Relaxed structures from a DFT study of a free-standing 1.05 nm diameter [010] nanowire of IrSi (Pnma); 20 atoms per repeat

They can include metastable forms, forms that only their symmetry keeps from distorting, and reference structures, such as a clean host or a free molecule. Many lattices were held, and may come from another functional.

A wire (10 Ir and 10 Si atoms), relaxed in PBEsol:
20
Lattice="3.2566 0 0 0 21.4 0 0 -10.7 18.5329" pbc="T F F"
Si 0.814 3.196 5.182
Ir 2.442 4.998 5.39
Ir 2.442 7.71 6.308
Ir 2.442 2.009 6.364
Si 0.814 6.082 6.797
Si 2.442 3.979 7.561
Si 2.442 9.438 7.862
Ir 0.814 2.131 8.628
Ir 0.814 7.642 8.663
Ir 0.814 4.897 8.958
Ir 0.814 10.357 9.21
Si 2.442 1.217 10.042
Si 2.442 6.771 10.058
Si 0.814 3.128 10.809
Si 0.814 8.722 10.878
Ir 2.442 4.879 11.416
Ir 2.442 2.168 12.207
Ir 2.442 7.655 12.247
Si 0.814 5.955 13.05
Si 2.442 4.067 13.698

A wire (10 Ir and 10 Si atoms), relaxed in r2SCAN:
20
Lattice="3.2566 0 0 0 21.4 0 0 -10.7 18.5329" pbc="T F F"
Si 0.814 3.204 5.132
Ir 2.442 5.008 5.369
Ir 2.442 2.043 6.327
Ir 2.442 7.722 6.298
Si 0.814 6.083 6.783
Si 2.442 3.987 7.539
Si 2.442 9.445 7.855
Ir 0.814 2.079 8.662
Ir 0.814 7.629 8.675
Ir 0.814 4.87 8.935
Ir 0.814 10.35 9.206
Si 2.442 1.204 10.076
Si 2.442 6.777 10.076
Si 0.814 3.114 10.82
Si 0.814 8.721 10.886
Ir 2.442 4.878 11.428
Ir 2.442 2.173 12.23
Ir 2.442 7.671 12.255
Si 0.814 5.956 13.065
Si 2.442 4.086 13.712

A wire (10 Ir and 10 Si atoms, net moment 0.6 μB), relaxed in r2SCAN:
20
Lattice="3.2566 0 0 0 21.4 0 0 -10.7 18.5329" pbc="T F F"
Si 0.814 3.204 5.131
Ir 2.442 5.007 5.369
Ir 2.442 2.042 6.328
Ir 2.442 7.721 6.297
Si 0.814 6.083 6.784
Si 2.442 3.986 7.54
Si 2.442 9.441 7.859
Ir 0.814 2.079 8.661
Ir 0.814 7.631 8.675
Ir 0.814 4.871 8.936
Ir 0.814 10.36 9.206
Si 2.442 1.203 10.076
Si 2.442 6.774 10.073
Si 0.814 3.115 10.819
Si 0.814 8.727 10.88
Ir 2.442 4.879 11.43
Ir 2.442 2.174 12.23
Ir 2.442 7.671 12.253
Si 0.814 5.949 13.07
Si 2.442 4.084 13.715
